Relaxed structures from a DFT study of the aqueous cleavage of the Si-Si bond of SiH(SiH3)2-SiH3 (a cluster model of silicon) by HF2⁻; 1 further explicit water

They can include metastable forms and fragments. Learned potentials proposed many of the starting structures.

The reactants' complex (2 F, 13 H, 1 O and 4 Si atoms, charge -1, singlet), relaxed in B3LYP-D4 in a continuum of water:
20
pbc="F F F"
Si 1.285 0.201 -1.664
Si 0.242 -1.454 -0.372
Si -2.006 -1.624 -1.021
Si 0.343 -1.173 1.954
F 2.502 3.368 0.51
F 0.975 1.734 1.05
O -1.548 2.311 0.6
H 1.463 -0.354 -3.038
H 2.634 0.552 -1.154
H 0.453 1.422 -1.79
H 0.896 -2.757 -0.695
H -2.704 -2.707 -0.278
H -2.131 -1.901 -2.478
H -2.708 -0.343 -0.735
H -0.647 -0.184 2.441
H -0.007 -2.486 2.571
H 1.703 -0.814 2.427
H -1.944 1.54 0.169
H -0.599 2.06 0.75
H 1.797 2.607 0.754

The products' complex (2 F, 13 H, 1 O and 4 Si atoms, charge -1, singlet), relaxed in B3LYP-D4 in a continuum of water:
20
pbc="F F F"
Si -0.774 1.285 -1.497
Si -1.352 0.38 0.596
Si -0.208 -1.509 1.408
Si 2.709 1.45 0.832
F -0.405 1.537 1.524
F -2.387 -0.845 -0.38
O -1.588 -2.652 -2.191
H 0.021 0.305 -2.291
H 0.03 2.54 -1.436
H -1.989 1.59 -2.309
H -2.613 0.811 1.259
H 0.811 -1.225 2.458
H -1.155 -2.509 1.984
H 0.502 -2.207 0.296
H 2.212 2.813 0.532
H 4.155 1.386 0.49
H 1.99 0.447 0.013
H -0.639 -2.761 -2.033
H 2.55 1.149 2.273
H -1.869 -1.984 -1.524

An intermediate (2 F, 13 H, 1 O and 4 Si atoms, charge -1, singlet), relaxed in B3LYP-D4 in a continuum of water:
20
pbc="F F F"
Si 0.818 3.024 0.029
Si 0.749 0.603 -0.437
Si -1.392 0.802 -1.362
Si 0.882 0.109 1.848
F 0.81 -1.284 -0.871
F -0.651 -5.171 -0.962
O -0.942 -2.95 0.01
H 1.018 3.856 -1.206
H 1.942 3.45 0.931
H -0.398 3.623 0.674
H 1.976 0.707 -1.278
H -1.951 -0.421 -2.005
H -2.344 1.202 -0.285
H -1.435 1.887 -2.386
H 0.589 -1.302 2.232
H 2.244 0.422 2.371
H -0.07 0.973 2.605
H -0.257 -2.302 -0.326
H -0.829 -2.968 0.973
H -0.759 -4.26 -0.554

An intermediate (2 F, 13 H, 1 O and 4 Si atoms, charge -1, singlet), relaxed in B3LYP-D4 in a continuum of water:
20
pbc="F F F"
Si 2.005 -0.796 0.794
Si -0.298 -1.052 0.392
Si -1.545 0.943 0.399
Si 0.888 0.439 -2.77
F -0.793 2.323 -4.399
F -0.863 -1.931 1.705
O -1.348 -0.588 4.194
H 2.374 0.642 0.784
H 2.335 -1.352 2.136
H 2.816 -1.514 -0.221
H -0.621 -1.95 -0.742
H -2.38 1.054 -0.824
H -2.444 0.982 1.586
H -0.633 2.114 0.466
H 0.379 0.204 -1.347
H 1.064 -1.001 -3.194
H 2.318 0.797 -2.433
H -0.176 1.632 -3.806
H -1.195 -1.107 3.385
H -1.886 0.161 3.893
